Computed values

| formula | space group | system | method | remark | result |
|---|---|---|---|---|---|
| aniline adsorbed on fluorinated anatase TiO2(101), with 5.2 terminal F and 5.2 bridging F per nm² | - | coverage 0.86 per nm², intact | rev-vdW-DF2//r2SCAN+rVV10 | not checked against measurements; the gap nearly closes, so it's sensitive to the cell and method | adsorption energy (negative if bound) -0.92 eV |
| a-In-Zn-O (cation ratio In:Zn = 1:2) | - | O atom (bonded to 1 In and 2 Zn; 3.44 Å from the defect) at an O vacancy (charge 0; the missing O was bonded to 2 In and 2 Zn; nearest metals In at 1.5 Å, Zn at 1.9 Å, In at 2.6 Å, Zn at 3.0 Å and Zn at 3.0 Å) | r2SCAN | such values missed their lab check; a learned potential made the glass | quadrupole coupling C_Q of ¹⁷O 3.50 MHz; field-gradient asymmetry η 0.88 |
| an isolated pair of neutral S and Bi atoms | - | lowest electronic state found, relative to the separate atoms | scalar-relativistic PBE0 | not checked against measurements; lacks spin-orbit coupling, which matters here | interaction energy (1.6 Å apart) 11.42 eV; interaction energy (1.8 Å apart) 2.062 eV; interaction energy (2 Å apart) -1.864 eV; interaction energy (2.2 Å apart) -3.113 eV |
| Mo | Im-3m | under a constant hydrostatic pressure of 8 GPa, in tension along [111], other stresses relaxed, stress and strain counted from the hydrostatic state | r2SCAN | - | transverse strain (along [1-10], at 15% tensile strain) -4.4 %; transverse strain (along [1-10], at 17.5% tensile strain) -5.0 %; transverse strain (along [1-10], at 20% tensile strain) -5.5 %; transverse strain (along [1-10], at 22.5% tensile strain) -6.1 %; transverse strain (along [1-10], at 25% tensile strain) -6.8 %; transverse strain (along [1-10], at 27.5% tensile strain) -7.5 % |
| diamond-cubic Ge | Fd-3m | Bi on Ge's site next to a vacancy of Ge, net spin 1 μB at charge 0 and 2 μB at charge -1 | HSE06 | the spin is unsure; depends on the cell's size | transition level above valence band (0/-1) 0.18 eV; transition level below conduction band (0/-1) 0.62 eV |
| hydroxylated α-Al₂O₃(0001) surface with 15.3 bridging OH groups per nm² | - | band of the antisymmetric Si-C stretch of CH3 bonded to Si (mixed with the rock of CH3 bonded to Si; 2 modes per cell) at the reacting site after the step O-H* + SiMe3Cl → O-SiMe3* + HCl, 1.4 nm² surface cell | r2SCAN+rVV10 | such values missed their lab check in r2SCAN+rVV10; the product may have lower forms | harmonic wavenumber (intensity-weighted mean) 670 cm-1 |
| gas-phase reaction TaMe5 + H2S → TaMe4(SH) + CH4 | - | - | CCSD(T)//PBE0-D3(BJ) | not checked against measurements | reaction enthalpy at 298 K -128.9 kJ/mol |
| gas-phase ligand-exchange reaction WO₂Cl₂ + BH₃ → WH(O)₂Cl + BH₂Cl | - | - | ωB97X-D3(BJ) | - | W-Cl distance (reacting bond in the first reactant) 2.25 Å; W-Cl Mayer bond order (reacting bond in the first reactant) 1.09; Hirshfeld charge on the W in the first reactant 0.78 e; B-H distance (reacting bond in the second reactant) 1.20 Å; B-H Mayer bond order (reacting bond in the second reactant) 0.98; Hirshfeld charge on the B in the second reactant 0.18 e |
| polar o-phase Hf₀.₅Zr₀.₅O₂ (Pca2_1) doped with Mg on 3.12% of cation sites, with 1.56% of the O sites vacant for charge compensation and a further 3.12% vacant uncompensated | - | fully relaxed Zr₁₆Hf₁₅MgO₆₁ supercell, one special quasi-random structure | r2SCAN+rVV10 | not checked against measurements | Hill bulk modulus 207 GPa; Hill shear modulus 102 GPa |
| planar-constrained hexagonal h-Al₀.₆₇Sc₀.₃₃N with 8.33% of the cations replaced by B | - | lattice-matched in plane to wurtzite (0001), biaxially strained by -2%, one SQS supercell (Al₂₈Sc₁₆B₄N₄₈) | HSE06 on r2SCAN+rVV10 geometries | not checked against measurements | highest filled level relative to the wurtzite film's (aligned at the anions) 0.40 eV; lowest empty level relative to the wurtzite film's (aligned at the anions) -0.38 eV |
| (101) face of alpha-cristobalite SiO₂ carrying 4.9 hydroxyls per square nanometre as single silanols | - | O atom (in C2H8GaHfO3; bonded to H, Hf and Ga) of the adsorbed product of the step Hf-O-H* + GaMe3 → Hf-O-GaMe2* + CH4 (earlier: HfCl4 binds at O-H and loses Cl as HCl, then H2O replaces the grafted group's Cl with OH, releasing HCl (three times)), adsorbed at a surface density of 0.61 × 10¹⁴ per cm² | HSE06 ΔSCF on r2SCAN+rVV10 geometries | its lab check passed, but had no case like this; the product may have lower forms | core-level O 1s binding energy (from the vacuum level of the adsorbate-free surface, calibrated to one measured line) 538.26 eV; core-level O 1s binding-energy shift (relative to the substrate's own line) 0.31 eV |
| clean β-Si₃N₄(0001) slab | - | surface N atom (bonded to 2 Si, and to Ga of the adsorbate; 0.4 Å below the adsorbate-free surface's top heavy atom; one of 3 alike) beside reacted GaMe3 (split into Ga (on N) and 3 × CH3 (on Si)), adsorbed at a surface density of 0.67 × 10¹⁴ per cm² | PBEsol ΔSCF on r2SCAN+rVV10 geometries | its lab check passed, but had no case like this; the surface is metastable, as it has a lower form; other products may be lower | core-level N 1s binding energy (from the vacuum level of the adsorbate-free surface, calibrated to one measured line) 402.80 eV; core-level N 1s binding-energy shift (relative to the substrate's own line) -0.01 eV |
| bare Ru(0001) | - | reaction Ru(cymene)(chd) → C16H21Ru* + H* (by C-H scission; Ru(cymene)(chd) = (1,3-cyclohexadiene)(p-cymene)ruthenium) at a full inhibitor layer of (dimethylamino)trimethylsilane (bound by SiMe3(NMe2) → SiC5H14N* + ½ H2; 1.9 per nm²), 1.57 nm² cell, gas at 10 Pa | transition-state theory on optB88-vdW//r2SCAN+rVV10 | not checked against measurements; the inhibitors move aside, over an unknown barrier; with estimated vibrations | Arrhenius activation energy of the reaction from the adsorbed state (250 °C) 1.52 eV; log10 of the rate constant of the reaction from the adsorbed state in s⁻¹ (250 °C) -2.3; log10 of the reverse rate constant in s⁻¹ (250 °C) 11.6; log10 of the reaction probability per collision (250 °C) -15.1 |
| Si(100)-(2×1), with one H on each dimer atom | - | etch step (*Si)2(*SiH)Si(OH) + H2O(g) → (*Si)2Si(OH)2 + *SiH2 (H2O breaking the Si-Si dimer bond), 1.18 nm² cell | r2SCAN+rVV10 | not checked against measurements | adsorption energy before reaction (negative if bound) -0.46 eV; reaction energy (from the separated reactants to the product) -1.12 eV |
| F-43m GaAs with [Ge_Ga] = 1.4×10²¹ cm⁻³ (6.25% of Ga sites) | - | regularly spaced neutral dopants, constrained to the pristine r2SCAN cell, no SO coupling | LAK on r2SCAN geometries | not checked against measurements | energy of the conduction valley at L relative to the band edge (undoped host) 0.276 eV; change on doping in the energy of the conduction valley at L relative to the band edge 0.124 eV |
| gas-phase formation of Zn(NH₂NH)(CH₃) and CH₄ from Zn(CH₃)₂ and N₂H₄ by protonolysis | - | - | r2SCAN-D4//ωB97X-D3(BJ) | - | reaction enthalpy at 298 K -36.5 kJ/mol |